{"formula": "Al2 C5 Si1 Ta3", "sg": "P1, no. 1", "xc": "RPBE", "remark": "doubtful: the cell and its end members may not have kept one structure", "enthalpy of mixing ΔH_mix from the Cm end members Ta₃Si₃C₅ and Ta₃Al₃C₅ [meV atom⁻¹]": 56.26}
{"formula": "Al1 C5 Si2 Ta3", "sg": "Cm, no. 8", "xc": "RPBE", "remark": "doubtful: the cell and its end members may not have kept one structure", "enthalpy of mixing ΔH_mix from the Cm end members Ta₃Si₃C₅ and Ta₃Al₃C₅ [meV atom⁻¹]": 66.58}